DFT results

Crystal	Space group	Functional	Result
HfMnNiAl5	I4mm	r2SCAN	nearest neighbours (Ni–Al) 2.48 Å; nearest neighbours (Mn–Al) 2.51 Å; nearest neighbours (Hf–Al) 2.82 Å
C5H6NO3P	Pna21	r²SCAN+rVV10	nearest neighbours (H–O) 1.03 Å; nearest neighbours (C–H) 1.08 Å; nearest neighbours (H–N) 1.08 Å; nearest neighbours (C–C) 1.38 Å; nearest neighbours (P–O) 1.50 Å
YPd14Bi	P4/mmm	r2SCAN	nearest neighbours (Pd–Pd) 2.78 Å; nearest neighbours (Pd–Bi) 2.84 Å; nearest neighbours (Y–Pd) 2.84 Å
Y2NbRu5B2	P4/mbm	r2SCAN	nearest neighbours (Ru–B) 2.25 Å; nearest neighbours (Nb–Ru) 2.70 Å; nearest neighbours (Y–B) 2.79 Å
Mg14AlSb	Amm2	r2SCAN	nearest neighbours (Mg–Al) 3.10 Å; nearest neighbours (Mg–Mg) 3.12 Å; nearest neighbours (Mg–Sb) 3.13 Å
Rb4AuO4	I4/m	r2SCAN	nearest neighbours (Au–O) 1.99 Å; nearest neighbours (Rb–O) 2.67 Å
Au8Al3	R-3c	r2SCAN	nearest neighbours (Au–Al) 2.59 Å
dibismuth tritelluride	C2/m	r²SCAN+rVV10	nearest neighbours (Bi–Te) 2.92 Å
CaNi2Ga	P63/mmc	r2SCAN	nearest neighbours (Ni–Ga) 2.39 Å; nearest neighbours (Ca–Ni) 2.77 Å
Ti6IrZn5	Cmmm	r2SCAN	nearest neighbours (Ti–Ir) 2.67 Å; nearest neighbours (Ti–Zn) 2.69 Å
KFeUSe3	Cmcm	r²SCAN+rVV10	nearest neighbours (Fe–Se) 2.45 Å; nearest neighbours (U–Se) 2.85 Å; nearest neighbours (K–Se) 3.25 Å
RbAgSnBr4	P21/m	r²SCAN+rVV10	nearest neighbours (Ag–Br) 2.56 Å; nearest neighbours (Sn–Br) 2.79 Å; nearest neighbours (Rb–Br) 3.22 Å
TaNb6Ge	R-3m	r2SCAN	nearest neighbours (Nb–Nb) 2.80 Å; nearest neighbours (Nb–Ge) 2.82 Å; nearest neighbours (Ta–Nb) 2.82 Å
Mo2Cr	Cmcm	r2SCAN	nearest neighbours (Mo–Cr) 2.61 Å; nearest neighbours (Mo–Mo) 2.66 Å
post-spinel NaRu2O4	-	r2SCAN	nearest neighbours (Ru–O) 1.97 Å; nearest neighbours (Na–O) 2.37 Å
Rb4ClF3	Cmmm	r²SCAN+rVV10	nearest neighbours (Rb–F) 2.76 Å; nearest neighbours (Rb–Cl) 3.09 Å